First-principles data

With DFT-PBEsol, we obtain for the (10-11) surface of MoPd4 (R-3m) (7.1 Å film) a specific surface energy of 2.18 J m⁻².

Calculations on a (110)-oriented surface of Al2LaPt3 (Cmcm, #63) (19.0 Å film) with MACE-MPA-0 (machine-learned potential) yield a specific surface energy of 1.30 J m⁻².

With r2SCAN+SOC, we obtain for a (100)-oriented surface of As2CuLu (P4/nmm, #129) (9.5 Å film) (remark: doubtful: it includes the strain energy of another functional's geometry) a specific surface energy of 1.24 J m⁻².

Calculations on the (110) surface of Ti3TaRu4 (P4/mmm) (4.3 Å film) with DFT-r2SCAN yield a specific surface energy of 2.50 J m⁻².

With DFT-PBEsol, we obtain for the (100) surface of RhCo2Ni (I4/mmm) (3.6 Å film) a specific surface energy of 2.64 J m⁻².

With PET-OMAD-S (machine-learned potential), we obtain for the (111) surface of Ti3In (Pm-3m) (11.9 Å film) a specific surface energy of 1.65 J m⁻².

Calculations on a (100)-oriented surface of MgO4Zn3 (I4/mmm, #139) (8.5 Å film) with rigid-ion Morse (force field) yield a specific surface energy of 1.03 J m⁻².

Calculations on a (100)-oriented surface of Ba2InTe4 (P21/m, #11) (7.8 Å film) with PET-OMat-S (machine-learned potential) yield a specific surface energy of 0.28 J m⁻².

Calculations on a (110)-oriented surface of calcium silicon nitride (I-42d, #122) (7.4 Å film) with MS1 (remark: doubtful: it includes the strain energy of another functional's geometry) yield a specific surface energy of 1.47 J m⁻².

With DFT-HSE06, we obtain for a (100)-oriented surface of AgAl2CuS4 (I-42m, #121) (13.3 Å film) (remark: doubtful: it includes the strain energy of another functional's geometry) a specific surface energy of 1.16 J m⁻².

Calculations on a (101)-oriented surface of In5Mg4Zn (P4/mmm, #123) (9.4 Å film) with DFT-HSE06 (remark: doubtful: it includes the strain energy of another functional's geometry) yield a specific surface energy of 0.60 J m⁻².

With DFT-HSE06, we obtain for a (110)-oriented surface of CoFe2 (I4/mmm, #139) (9.9 Å film) (remark: doubtful: it includes the strain energy of another functional's geometry) a specific surface energy of 2.56 J m⁻².

Calculations on a (001)-oriented surface of AgCu4 (C2/m, #12) (12.4 Å film) with DFT-PBEsol yield a specific surface energy of 1.86 J m⁻².

With BEEF-vdW, we obtain for a (10-10)-oriented surface of IrLa3Pd2Sn3 (P-62m, #189) (13.1 Å film) (remark: doubtful: it includes the strain energy of another functional's geometry) a specific surface energy of 1.03 J m⁻².

With SevenNet-0 (machine-learned potential), we obtain for a (101)-oriented surface of Ga3Nb4V (I4/mcm, #140) (6.7 Å film) a specific surface energy of 2.09 J m⁻².

Calculations on a (010)-oriented surface of AuV (P21/m, #11) (4.1 Å film) with WC yield a specific surface energy of 1.97 J m⁻².